First-principles data

1. pyrochlore Sn2Bi2O7 (411): DFT (r2SCAN) E_vac − E_F 5.77 eV